Simulation summary

| Compound | Symmetry | Theory | Remark | Result |
|---|---|---|---|---|
| orthorhombic Ti2GeO3 | No. 44 | r²SCAN+U | - | maximum local magnetic moment 0.67 μB; μ_0M_s 0.00 T; abs(P(E_F)) 0.00 % |
| orthorhombic CuCoInO4 | No. 38 | r²SCAN+U | - | maximum local magnetic moment 2.52 μB |
| trigonal ScTiOsO6 | No. 150 | r²SCAN+U | - | maximum local magnetic moment 1.33 μB; μ_0M_s 0.00 T; energy gain of the FM state over the most stable alternative spin configuration -29 meV per magnetic atom |
| trigonal Co3Bi | No. 147 | r²SCAN+rVV10 | the magnetic order is undecided | maximum local magnetic moment 1.95 μB; μ_0M_s 0.94 T; abs(P(E_F)) 47 %; energy gain of the FM state over the most stable alternative spin configuration 0.0 meV per magnetic atom |
| K4LiTi5F20 | Cmmm | r²SCAN+U | the magnetic order is undecided | maximum local magnetic moment 0.71 μB; μ_0M_s 0.03 T |
| ScMoO2 | P-1 | r2SCAN meta-GGA | - | maximum local magnetic moment 1.28 μB; μ_0M_s 0.00 T; abs(P(E_F)) 0.00 % |
| monoclinic CoAu2Mo2Te5 | No. 11 | r²SCAN+rVV10 | - | maximum local magnetic moment 2.13 μB; energy gain of the FM state over the most stable alternative spin configuration 71 meV per magnetic atom |
| monoclinic CuTi2O5 | No. 15 | r²SCAN+U | - | maximum local magnetic moment 0.71 μB; μ_0M_s 0.00 T; energy gain of the FM state over the most stable alternative spin configuration -13 meV per magnetic atom |
| rhombohedral MnRu3Si4 | No. 146 | DFT (PBEsol) | the magnetic order is undecided | maximum local magnetic moment 0.66 μB; μ_0M_s 0.08 T; abs(P(E_F)) 30 %; energy gain of the FM state over the most stable alternative spin configuration 0.0 meV per magnetic atom |
| Zn3FeO4 | P1 | r²SCAN+U | - | maximum local magnetic moment 3.25 μB; μ_0M_s 0.00 T; abs(P(E_F)) 0.00 %; energy gain of the FM state over the most stable alternative spin configuration -106 meV per magnetic atom |
| monoclinic BiFeO4 | No. 13 | r²SCAN+U | - | maximum local magnetic moment 3.97 μB; μ_0M_s 0.00 T; energy gain of the FM state over the most stable alternative spin configuration -64 meV per magnetic atom |
| NiTe | P4/nmm | r²SCAN+rVV10 | - | maximum local magnetic moment 0.47 μB; μ_0M_s 0.00 T; abs(P(E_F)) 0.00 %; energy gain of the FM state over the most stable alternative spin configuration -9 meV per magnetic atom |
| rhombohedral Lu2CuFeO5 | No. 160 | r²SCAN+U | - | maximum local magnetic moment 3.87 μB; μ_0M_s 0.00 T; energy gain of the FM state over the most stable alternative spin configuration -171 meV per magnetic atom |
| hexagonal LuNbO3 | No. 193 | r2SCAN meta-GGA | - | maximum local magnetic moment 0.24 μB; μ_0M_s 0.00 T; energy gain of the FM state over the most stable alternative spin configuration -32 meV per magnetic atom |
| CuVO2 | R-3m | r2SCAN meta-GGA | the magnetic order is undecided | maximum local magnetic moment 1.44 μB; μ_0M_s 0.00 T |
| orthorhombic CoTe2 | Pnnm | r2SCAN meta-GGA | - | maximum local magnetic moment 1.17 μB; μ_0M_s 0.17 T; abs(P(E_F)) 100 %; energy gain of the FM state over the most stable alternative spin configuration 86 meV per magnetic atom |
| Sc2MnAlBi | P63/mmc | r²SCAN+rVV10 | - | maximum local magnetic moment 3.62 μB; μ_0M_s 0.00 T; abs(P(E_F)) 0.00 %; energy gain of the FM state over the most stable alternative spin configuration -90 meV per magnetic atom |
| orthorhombic BaPbCr2O5 | No. 29 | r²SCAN+U | - | maximum local magnetic moment 2.42 μB; μ_0M_s 0.00 T; energy gain of the FM state over the most stable alternative spin configuration -25 meV per magnetic atom |
| monoclinic Na2GeIrO6 | No. 14 | r2SCAN meta-GGA | - | maximum local magnetic moment 1.01 μB; μ_0M_s 0.00 T; energy gain of the FM state over the most stable alternative spin configuration -93 meV per magnetic atom |
| CrMoO4 | I41md | r²SCAN+U | - | maximum local magnetic moment 2.41 μB; μ_0M_s 0.73 T; energy gain of the FM state over the most stable alternative spin configuration 18.2 meV per magnetic atom |
| orthorhombic Ti4MoNi3 | No. 63 | DFT (PBEsol) | the magnetic order is undecided | maximum local magnetic moment 0.16 μB; μ_0M_s 0.02 T; abs(P(E_F)) 4 %; energy gain of the FM state over the most stable alternative spin configuration 0.0 meV per magnetic atom |
| MoF4 | Fdd2 | r²SCAN+U+rVV10 | - | maximum local magnetic moment 0.99 μB; μ_0M_s 0.00 T; energy gain of the FM state over the most stable alternative spin configuration -18 meV per magnetic atom |
| La4AsO2 | R-3m | r²SCAN+rVV10 | - | maximum local magnetic moment 0.12 μB; μ_0M_s 0.00 T; abs(P(E_F)) 0.00 % |
| monoclinic vanadium(III) oxyfluoride | No. 14 | r²SCAN+U | - | maximum local magnetic moment 1.51 μB; μ_0M_s 0.70 T; energy gain of the FM state over the most stable alternative spin configuration 1 meV per magnetic atom |